Simulation summary

NaPb2RhO6 (#146)
functional: r2SCAN
imaginary part of the dielectric constant due to interband transitions at 3 eV: 4.0
imaginary part of the dielectric constant due to interband transitions at 5 eV: 3.0

CaMn2C2 (#70)
functional: r2SCAN
imaginary part of the dielectric constant due to interband transitions at 3 eV: 11
imaginary part of the dielectric constant due to interband transitions at 5 eV: 7.1

Zr2NiRh5 (#55)
functional: r2SCAN
imaginary part of the dielectric constant due to interband transitions at 3 eV: 24
imaginary part of the dielectric constant due to interband transitions at 5 eV: 10

Hf2TaNi9 (#123)
functional: r2SCAN
imaginary part of the dielectric constant due to interband transitions at 0.5 eV: 17
imaginary part of the dielectric constant due to interband transitions at 0.75 eV: 13
imaginary part of the dielectric constant due to interband transitions at 1 eV: 13
imaginary part of the dielectric constant due to interband transitions at 1.25 eV: 18
imaginary part of the dielectric constant due to interband transitions at 1.5 eV: 38
imaginary part of the dielectric constant due to interband transitions at 2 eV: 42

ScZrTe4 (P2/m)
functional: r²SCAN+rVV10
imaginary part of the dielectric constant due to interband transitions at 0.5 eV: 21
imaginary part of the dielectric constant due to interband transitions at 0.75 eV: 9.2
imaginary part of the dielectric constant due to interband transitions at 1 eV: 5.2
imaginary part of the dielectric constant due to interband transitions at 1.25 eV: 7.8
imaginary part of the dielectric constant due to interband transitions at 1.5 eV: 12
imaginary part of the dielectric constant due to interband transitions at 2 eV: 13

CaAg2SbS4 (#119)
functional: r2SCAN
imaginary part of the dielectric constant due to interband transitions at 0.5 eV: 14
imaginary part of the dielectric constant due to interband transitions at 0.75 eV: 4.0
imaginary part of the dielectric constant due to interband transitions at 1 eV: 7.0
imaginary part of the dielectric constant due to interband transitions at 1.25 eV: 13
imaginary part of the dielectric constant due to interband transitions at 1.5 eV: 7.6
imaginary part of the dielectric constant due to interband transitions at 2 eV: 4.6

Hf4ZrMo (C2/m)
functional: r2SCAN
imaginary part of the dielectric constant due to interband transitions at 0.5 eV: 94
imaginary part of the dielectric constant due to interband transitions at 0.75 eV: 57
imaginary part of the dielectric constant due to interband transitions at 1 eV: 39
imaginary part of the dielectric constant due to interband transitions at 1.25 eV: 27
imaginary part of the dielectric constant due to interband transitions at 1.5 eV: 20
imaginary part of the dielectric constant due to interband transitions at 2 eV: 16

BaPd2Si (#166)
functional: r2SCAN
imaginary part of the dielectric constant due to interband transitions at 0.5 eV: 8.4
imaginary part of the dielectric constant due to interband transitions at 0.75 eV: 9.1
imaginary part of the dielectric constant due to interband transitions at 1 eV: 7.4
imaginary part of the dielectric constant due to interband transitions at 1.25 eV: 6.2
imaginary part of the dielectric constant due to interband transitions at 1.5 eV: 8.3
imaginary part of the dielectric constant due to interband transitions at 2 eV: 10

RuPt2Au (R-3m)
functional: r2SCAN
imaginary part of the dielectric constant due to interband transitions at 0.5 eV: 138
imaginary part of the dielectric constant due to interband transitions at 0.75 eV: 116
imaginary part of the dielectric constant due to interband transitions at 1 eV: 75
imaginary part of the dielectric constant due to interband transitions at 1.25 eV: 49
imaginary part of the dielectric constant due to interband transitions at 1.5 eV: 35
imaginary part of the dielectric constant due to interband transitions at 2 eV: 27

L12 VIr3
functional: r2SCAN
imaginary part of the dielectric constant due to interband transitions at 0.5 eV: 51
imaginary part of the dielectric constant due to interband transitions at 0.75 eV: 53
imaginary part of the dielectric constant due to interband transitions at 1 eV: 65
imaginary part of the dielectric constant due to interband transitions at 1.25 eV: 67
imaginary part of the dielectric constant due to interband transitions at 1.5 eV: 62
imaginary part of the dielectric constant due to interband transitions at 2 eV: 43

MgZr2N (R3m)
functional: r2SCAN
imaginary part of the dielectric constant due to interband transitions at 3 eV: 9.6
imaginary part of the dielectric constant due to interband transitions at 5 eV: 8.8

NiPd2Ge4 (#166)
functional: r2SCAN
imaginary part of the dielectric constant due to interband transitions at 3 eV: 14
imaginary part of the dielectric constant due to interband transitions at 5 eV: 8.7